Computed values

1. ZrS<sub>2</sub>-supported ZrSSe layer (S-Zr-Se upward) in AbC AcB registry, stacking sequence read from the bottom up, capital letters denote anions, lattice-matched by strain: r2SCAN+rVV10 (remark: not checked against measurements) interlayer spacing d (between the facing atomic planes) 3.069 angstrom, electrostatic potential offset between vacuum plateaus (top minus bottom) -29.5 mV, in-plane rigid-layer mode frequency 15.4 cm^-1, interlayer breathing mode frequency in the rigid-layer approximation 36.1 cm^-1, bottom-to-top interlayer electron transfer Δn -0.72 ×10¹² cm⁻²